Computed values

1. Co2NBr (P3m1): DFT (PBEsol) (remark: doubtful) energy of formation 0.12 eV per atom